Computed values

formula  space group  system  functional  remark  result
ordered NbW0.5Mo0.5S4  Pmm2  Se on the S site (next to 1 Nb and 2 W), 1 in every 16 substituted  LDA  -  density of states within about 0.4 eV of the Fermi level 0.432 states/eV per atom
C15 ZrFe2  Fd-3m  Cu on the Fe site, 1 in every 16 substituted  optB88-vdW  -  density of states within about 0.4 eV of the Fermi level 1.060 states/eV per atom; spin polarisation near the Fermi level -17.23 %; net spin moment of the cell 18.84 μB; largest spin moment on one atom 1.573 μB
C11b WSi2  -  ε_biaxial = -2.4%, strain plane (001)  revPBE  -  density of states within about 0.4 eV of the Fermi level 0.148 states/eV per atom
TiCrC2  R-3m  neutral missing Cr atom, supercell of 28 atoms  PBE  doubtful: the average over energy may be far from the value at the Fermi level itself, and can even change the other way  density of states within about 0.4 eV of the Fermi level 0.497 states/eV per atom
PtPdSi2  Pmn21  -  SCAN  -  density of states within about 0.4 eV of the Fermi level 0.265 states/eV per atom
Pd8In2Se  P4/mmm  Sn on the In site, x_Sn = 12.5%  LDA  -  density of states within about 0.4 eV of the Fermi level 0.357 states/eV per atom
B2 SiRu  -  Hf on the Si site, 1 in every 16 substituted  PW91  -  density of states within about 0.4 eV of the Fermi level 0.177 states/eV per atom
CsCl-type TiRu  -  neutral missing Ru atom, supercell of 32 atoms  WC  -  density of states within about 0.4 eV of the Fermi level 0.387 states/eV per atom
ordered HfS0.5SeTe0.5  P3m1  Cl on the S site, x_Cl = 11.1%  r2SCAN+D3(BJ)  doubtful  density of states within about 0.4 eV of the Fermi level 0.174 states/eV per atom
TiMoWReS8  Pmm2  -  optB88-vdW  -  density of states within about 0.4 eV of the Fermi level 0.424 states/eV per atom
MnP-type PtSi  -  Ge on the Si site, x_Ge = 25%  PBE  -  density of states within about 0.4 eV of the Fermi level 0.249 states/eV per atom
NbVC  P3m1  -  PBEsol  doubtful: the average over energy may be far from the value at the Fermi level itself, and can even change the other way  density of states within about 0.4 eV of the Fermi level 0.626 states/eV per atom
Sn4Cu3Au  P-3m1  -  PBE  -  density of states within about 0.4 eV of the Fermi level 0.364 states/eV per atom
NbMo  Cmmm  ε_biaxial = -1.5%, strain plane (100)  PBEsol  -  density of states within about 0.4 eV of the Fermi level 0.647 states/eV per atom
ZrMoS4  Pmma  neutral missing Zr atom, supercell of 24 atoms  GFN1-xTB (tight binding)  doubtful: it relaxed to a cell whose proportions differ from the given one's by over 8%  density of states within about 0.4 eV of the Fermi level 0.474 states/eV per atom
Hf2TaWC3  R3m  Nb on the Ta site, 1 in every 4 substituted  RPBE  -  density of states within about 0.4 eV of the Fermi level 0.459 states/eV per atom
Janus PtSSe  P3m1  neutral Pt vacancy, 27-atom cell  GFN1-xTB (tight binding)  -  density of states within about 0.4 eV of the Fermi level 0.288 states/eV per atom
Si4Ge3C  P-43m  Al on the Si site, 1 in every 16 substituted  AM05  doubtful  density of states within about 0.4 eV of the Fermi level 0.166 states/eV per atom
Li3InGa  R3m  neutral missing Li atom (next to 3 Ga, 4 In and 7 Li), supercell of 35 atoms  vdW-DF-C09  -  density of states within about 0.4 eV of the Fermi level 0.217 states/eV per atom
VW2N3  R32  neutral antisite W on the vanadium sublattice, supercell of 24 atoms  RPBE  -  density of states within about 0.4 eV of the Fermi level 0.500 states/eV per atom
HfWTi2O8  Cmm2  neutral missing Ti atom (site 1 of 2), supercell of 24 atoms  PBEsol  -  density of states within about 0.4 eV of the Fermi level 0.000 states/eV per atom
211 MAX phase Nb2AlC  -  neutral missing Al atom, supercell of 32 atoms  r2SCAN  -  density of states within about 0.4 eV of the Fermi level 0.430 states/eV per atom
NbReSi  P31m  Ge on the Si site (6-fold site), 1 in every 9 substituted  PBEsol  -  density of states within about 0.4 eV of the Fermi level 0.498 states/eV per atom
HfNb5N6  P-6m2  -  PBE  -  density of states within about 0.4 eV of the Fermi level 0.248 states/eV per atom